First-principles data

r²SCAN gives a Ga atom (bonded to 4 O; 3.30 Å from the defect) at interstitial H (charge -1; as H on metal; nearest metals Ga at 1.7 Å, In at 2.1 Å, In at 2.1 Å, In at 2.9 Å and Ga at 3.2 Å) in amorphous mixed oxide of indium, gallium and zinc in the atomic proportions 3:2:1 (remark: not checked against measurements; a learned potential made the glass; usually not the lowest form at this charge; without the cell's charged background, about 0.2 eV higher per unit of positive charge; with the core hole its sign may differ) an initial-state Ga 1s core-level shift (CLS) from the mean Ga binding energy in the defect-free film of 0.14 eV and a Ga 1s binding energy shift in the initial-state approximation, relative to the same atom without the defect of -0.07 eV.
r²SCAN predicts that a Ga atom (bonded to 4 O; 3.20 Å from the defect) at an O vacancy holding one H (charge +1; as H on metal; the missing O was bonded to 1 In and 2 Ga; nearest metals Ga at 2.1 Å, In at 2.5 Å, Ga at 2.6 Å, Ga at 3.2 Å and Ga at 3.4 Å) in amorphous mixed oxide of indium, gallium and zinc in the atomic proportions 1:4:1 (remark: not checked against measurements; a learned potential made the glass; without the cell's charged background, about 0.2 eV higher per unit of positive charge; with the core hole its sign may differ) has an initial-state Ga 1s core-level shift (CLS) from the mean Ga binding energy in the defect-free film of 0.24 eV and a Ga 1s binding energy shift in the initial-state approximation, relative to the same atom without the defect of 0.18 eV.
r²SCAN gives a Ga atom (bonded to 4 O; 2.41 Å from the defect) at interstitial H (charge +1; as a hydroxyl; nearest metals Ga at 2.4 Å, Ga at 2.5 Å, Ga at 2.9 Å, Ga at 3.1 Å and Zn at 3.3 Å) in amorphous Ga-Zn mixed oxide with a molar Ga-to-Zn ratio of 5:1 (remark: not checked against measurements; a learned potential made the glass; without the cell's charged background, about 0.2 eV higher per unit of positive charge; with the core hole its sign may differ) an initial-state Ga 1s core-level shift (CLS) from the mean Ga binding energy in the defect-free film of 0.55 eV and a Ga 1s binding energy shift in the initial-state approximation, relative to the same atom without the defect of 0.29 eV.
r²SCAN gives a Ga atom (bonded to 4 O; to 5 O without the defect; 2.35 Å from the defect) at an O vacancy (charge +2; the missing O was bonded to 1 In, 1 Ga and 1 Zn; nearest metals Ga at 2.4 Å, In at 2.5 Å, Zn at 2.6 Å, Ga at 2.8 Å and Zn at 3.3 Å) in underdense amorphous InGaZnO4 of density 5.24 g/cm³ (remark: not checked against measurements; a learned potential made the glass; without the cell's charged background, about 0.2 eV higher per unit of positive charge; with the core hole its sign may differ) an initial-state Ga 1s core-level shift (CLS) from the mean Ga binding energy in the defect-free film of 0.16 eV and a Ga 1s binding energy shift in the initial-state approximation, relative to the same atom without the defect of 0.25 eV.